Oxygen-site nitrogen (NO) in sapphire (aluminium oxide) (charge -1, no free-carrier scattering, 1e20 defects/cm³) was studied in PBEsol (partly with r2SCAN force constants) + T-matrix and Boltzmann transport (remark: the same calculation in r2SCAN missed its lab check on dopants that give free carriers), where its mean phonon-defect scattering rate from the mass change alone (2 THz) equals 0.00042 ns⁻¹, its mean phonon-defect scattering rate from the mass change alone (3 THz) equals 0.0021 ns⁻¹, its mean phonon-defect scattering rate from the mass change alone (4 THz) equals 0.0067 ns⁻¹, its mean phonon-defect scattering rate from the mass change alone (6 THz) equals 0.037 ns⁻¹, its mean phonon-defect scattering rate from the mass change alone (8 THz) equals 0.083 ns⁻¹ and its mean phonon-defect scattering rate from the mass change alone (12 THz) equals 2.4 ns⁻¹.

Silicon-site indium (InSi) in 3C-carborundum (charge -1, no free-carrier scattering, 1e20 defects/cm³) was studied in HSE06 (partly with r2SCAN force constants) + T-matrix and Boltzmann transport (remark: the same calculation in r2SCAN missed its lab check on dopants that give free carriers; from a small supercell, whose images affect the defect strongly), where its mean phonon-defect scattering rate from the mass change alone (2 THz) equals 0.80 ns⁻¹, its mean phonon-defect scattering rate from the mass change alone (3 THz) equals 6.3 ns⁻¹, its mean phonon-defect scattering rate from the mass change alone (4 THz) equals 44 ns⁻¹, its mean phonon-defect scattering rate from the mass change alone (6 THz) equals 330 ns⁻¹, its mean phonon-defect scattering rate from the mass change alone (8 THz) equals 84 ns⁻¹ and its mean phonon-defect scattering rate from the mass change alone (12 THz) equals 59 ns⁻¹.

Within r2SCAN + T-matrix and Boltzmann transport, substitutional phosphorus (PGe) in alpha-germanium (charge +1, no free-carrier scattering, 1e20 defects/cm³) (remark: this method missed its lab check on dopants that give free carriers) is found to have a mean phonon-defect scattering rate from the mass change alone (0.5 THz) of 0.0035 ns⁻¹, a mean phonon-defect scattering rate from the mass change alone (1 THz) of 0.059 ns⁻¹, a mean phonon-defect scattering rate from the mass change alone (1.5 THz) of 0.36 ns⁻¹, a mean phonon-defect scattering rate from the mass change alone (2 THz) of 2.3 ns⁻¹, a mean phonon-defect scattering rate from the mass change alone (3 THz) of 13 ns⁻¹ and a mean phonon-defect scattering rate from the mass change alone (4 THz) of 14 ns⁻¹.

Substitutional sodium (NaC) in C (carbon) (Fd-3m, #227) (charge +1, 2 unpaired electrons, no free-carrier scattering, 1e20 defects/cm³) was studied in PBEsol (partly with r2SCAN force constants) + T-matrix and Boltzmann transport (remark: the same calculation in r2SCAN missed its lab check on dopants that give free carriers; leaves out scattering by the defect's spin or reorientation; rough, as its spin state depends on the k-points; sensitive to a small gap between the defect's levels), where its mean phonon-defect scattering rate from the mass change alone (4 THz) equals 0.040 ns⁻¹, its mean phonon-defect scattering rate from the mass change alone (6 THz) equals 0.23 ns⁻¹, its mean phonon-defect scattering rate from the mass change alone (8 THz) equals 0.86 ns⁻¹, its mean phonon-defect scattering rate from the mass change alone (12 THz) equals 8.3 ns⁻¹, its mean phonon-defect scattering rate from the mass change alone (16 THz) equals 51 ns⁻¹ and its mean phonon-defect scattering rate from the mass change alone (24 THz) equals 41 ns⁻¹.